Compound & Space group & Case & Theory & Formation energy [eV] \\
\hline
cubic actinium dihydride & Fm-3m & neutral vacant Ac site, H-rich limit, 48-atom supercell & r²SCAN & 1.0 \\
ScInN2 & P4/nmm & neutral N vacancy (next to 1 In and 5 Sc), 32-atom cell, from the pure elements & PBEsol & 3.2 \\